Formula	System	Theory	Remark	Result
WOCl3* dissociation to WOCl2* + Cl* at the (110) surface of tungsten	-	rev-vdW-DF2	this method puts whole depositions too far uphill	reaction energy (each species adsorbed separately) -0.37 eV
Mo(110) (clean surface)	reaction RuO4 → Ru* + O* + O* + O* + O*, slab cell with a surface area of 1.12 nm²	r²SCAN+rVV10	not checked against measurements	reaction energy (from the separated reactants to the adsorbed products, with the surface annealed) -14.06 eV
cyclo[CH(CH2CH3)CH2CH2CH2CH2CH2]_ads → cyclo[C(CH2CH3)CH2CH2CH2CH2CH2]_ads + H_ads at the ruthenium (0001) surface	-	r²SCAN+rVV10//rev-vdW-DF2	not checked against measurements	reaction energy (each species adsorbed separately) -0.02 eV
amorphous SiO2 with 4.1 OH per nm²	reaction O-H* + Hf(MeCp)2Me(OMe) → O-Hf(MeCp)2(OMe)* + CH4 (Hf(MeCp)2Me(OMe) = methoxo(methyl)bis(methylcyclopentadienyl)hafnium) at a full inhibitor layer of acetic acid (bound by AcOH + OH* → C2H3O2* + H2O; 3.4 per nm²), 1.45 nm² cell	r²SCAN+rVV10	not checked against measurements; a spectator ligand has slipped on or left its metal; one patch of a glass that a learned potential made; the slab has a lower form	reaction energy (from the separated reactants to the adsorbed products) -1.01 eV; reaction energy (from the separated reactants to the separated products) -0.86 eV